Calculated properties

According to r2SCAN+D4, tellurium dioxide (space group P212121) has a density of 5.75 g/cm³ and an energy above competing phases of -60 meV/atom. Experiment gives TeO2 (paratellurite, P41212) a density of 5.9 g/cm³ (single crystal, 293 K).

At the DFT (r2SCAN) level, Hf2PbS (space group P-6m2) shows a density of 12.25 g/cm³, an energy above competing phases of 91 meV/atom, a cohesive energy of 5.45 eV/atom and a states at Fermi level of 0.36 per eV per atom.

According to DFT (r2SCAN), La3IrPt2Sn3 (space group P-62m) has a density of 10.58 g/cm³, a cohesive energy of 5.56 eV/atom and a states at Fermi level of 0.304 per eV per atom.

According to r2SCAN+rVV10, AcSbTe3Se (space group P4mm) has a density of 7.23 g/cm³, a cohesive energy of 3.78 eV/atom and a states at Fermi level of 0.227 per eV per atom.

According to DFT-PBEsol, PaH2 (space group Fm-3m) has a density of 10.86 g/cm³ and a states at Fermi level of 2.21 per eV per atom.

At the DFT (r2SCAN) level, Li2PdZnGa2 (space group P-3m1) shows a density of 6.45 g/cm³, an energy above competing phases of 61 meV/atom, a cohesive energy of 2.81 eV/atom and a states at Fermi level of 0.26 per eV per atom.

According to DFT (r2SCAN), Sr3Ca2Au2O8 (space group Fmmm) has a density of 6.70 g/cm³, an energy above competing phases of 35 meV/atom and a cohesive energy of 4.82 eV/atom.

At the DFT (r2SCAN) level, ThCr2Si2-type YIr2Si2 shows a density of 10.73 g/cm³ and a states at Fermi level of 0.35 per eV per atom.

According to r2SCAN+rVV10, ZnIBr (space group Cc) has a density of 4.63 g/cm³, an energy above competing phases of 9 meV/atom and a cohesive energy of 2.37 eV/atom.

According to DFT (r2SCAN), NaNbB4 (space group P6/mmm) has a density of 4.27 g/cm³, a cohesive energy of 5.80 eV/atom and a states at Fermi level of 0.06 per eV per atom.

At the r2SCAN+rVV10 level, InSCl (space group Pmmn) shows a density of 4.23 g/cm³ and a cohesive energy of 3.41 eV/atom.

At the DFT (r2SCAN) level, trigonal lithium niobate shows a density of 4.64 g/cm³, an energy above competing phases of -27 meV/atom and a cohesive energy of 6.10 eV/atom. Experiment gives LiNbO3 (R3c) a density of 4.64 g/cm³ (trigonal, X-ray density).

According to DFT (r2SCAN), Na4WMo3O14 (space group P21) has a density of 4.82 g/cm³, an energy above competing phases of 35 meV/atom and a cohesive energy of 5.34 eV/atom.

At the r2SCAN+rVV10 level, AgCd2AlSe4 (space group I-42m) shows a density of 5.33 g/cm³, an energy above competing phases of -1 meV/atom and a cohesive energy of 3.27 eV/atom.

At the DFT (r2SCAN) level, GeRuTe (space group P21/c) shows a density of 8.59 g/cm³, an energy above competing phases of 71 meV/atom and a cohesive energy of 4.41 eV/atom.

At the r2SCAN+rVV10 level, PbBi2Se4 (space group R-3m) shows a density of 7.70 g/cm³, an energy above competing phases of 1 meV/atom and a cohesive energy of 3.22 eV/atom.